| Compound | Space group | Case | Method | Remark | Electron effective mass m* [m_0] | expt. |
|---|---|---|---|---|---|---|
| anatase-type tin(IV) oxide | - | (100) plane strained biaxially by -3% | r²SCAN | - | 0.27 | unstrained SnO2 (P42/mnm): electron mass 0.3 m_e (density-of-states) |
| Bi2Te2S | - | 2D form, both in-plane lattice constants changed by +2% | GGA-PBE | - | 0.09 | - |
| Ag3SBr (silver sulfobromide) | R32 | - | MS2 | - | 0.20 | - |
| HfTi3O8 | Cmmm | -0.75% biaxial strain in the (010) plane | GGA-PBE | doubtful | 1.04 | - |
| BaAg2HfTe4 | Cmm2 | at 4 GPa | GLLB-SC | - | 0.32 | - |
| Zn5STe4 | R3m | (0001) plane strained biaxially by -1.2% | GGA-PBEsol | - | 0.11 | - |
| LaLuO3 (lanthanum lutetium oxide) | P3m1 | - | r²SCAN | - | 1.16 | - |
| Al4PSb3 | Pmm2 | - | PBE+D3 | - | 0.19 | - |
| ottemannite ditin trisulfide | Pnma | +3% biaxial (010) strain at constant perpendicular cell length | rVV10 | doubtful | 0.63 | - |
| CsLuTi2O6 | Amm2 | - | r²SCAN | - | 1.72 | - |
| HfSnO4 | P-3m1 | - | r²SCAN | - | 0.50 | - |
| GeSi2O6 | C222 | +3% biaxial strain in the (001) plane, other dimensions held | GGA-PBEsol | doubtful: the differences between the cells may be largely numerical noise or rounding | 0.52 | - |
| NaH4GaO4 | P2/m | - | PBE+D3 | - | 0.43 | - |
| NaLaTi2O6 (sodium lanthanum titanate) | Pmm2 | at 10 GPa | r²SCAN | doubtful | 0.61 | - |
| anatase titanium(IV) oxide | I41/amd | (110) plane strained biaxially by -0.5% | RPBE | - | 0.61 | unstrained TiO2 (anatase, I41/amd): electron mass 1 m_e (single crystal) |
| TeMoN3F3 | Cm | - | GGA-PBEsol | doubtful | 1.55 | - |
| AlPb2TaO6 | Fm-3m | on the lattice of ScPb2TaO6 | r²SCAN | - | 0.30 | - |
| Zn2GaAl3O8 | Cm | (001) plane strained biaxially by +0.75% | PBEsol+D3(BJ) | - | 0.28 | - |
| CrMo3O12 | Pm | - | GGA-PBE | - | 1.56 | - |
| HfSnSeS3 | - | 2D form, uniaxial ΔL/L0 = +0.8% along the in-plane direction orthogonal to a shortest lattice vector | revPBE | - | 0.35 | - |
| Sc3InAlN5 | I4mm | (110) plane strained biaxially by +1% | GGA-PBEsol | doubtful: the gap is so narrow that the bands may be inverted | 0.24 | - |
| Al2TaNbO8 | Cm | (001) plane strained biaxially by +1.2% | GGA-PBEsol | - | 1.52 | - |
| Sr2ScNbO6 | Pmm2 | - | GGA-PBEsol | - | 0.95 | - |
| zinc-blende GeC | F-43m | - | WC | - | 0.32 | - |